DFT results

With r²SCAN, we obtain for an O atom (neighbours Ga at 1.89 Å (which has 4 O), Zn at 1.99 Å (4 O), Zn at 2.02 Å (4 O), Ga at 2.08 Å (5 O)) in amorphous InGaZnO4 quenched at 270 K/ps (defect-free, melt-quenched sample 8) (remark: not checked against measurements; a learned potential made the glass) an initial-state ΔBE(O 1s) vs. the O mean in the defect-free film of 0.24 eV.